DFT results

[transition-state theory on optB88-vdW//r2SCAN+rVV10 (no better than guessing on published processes)] clean Ru(0001) surface versus an a-TiO2 surface with 4.1 OH groups per nm², initial uptake of tricarbonyl(trimethylenemethane)ruthenium after the inhibitor butylphosphonic acid (100 Pa; a layer with a one-molecule gap in each cell wherever it stays), P_prec = 10 Pa (remark: r2SCAN+rVV10 missed its lab check on sticking probabilities; first steps on ideal surfaces, not a film's selectivity; one patch of a glass that a learned potential made; this approach missed its lab check on selectivity; uptake on Ru(0001) is rough; uptake on TiO2 is rough): orders of magnitude by which uptake on Ru(0001) is faster than on TiO2 at 150 °C = -6.5, orders of magnitude by which uptake on Ru(0001) is faster than on TiO2 at 250 °C = -5.3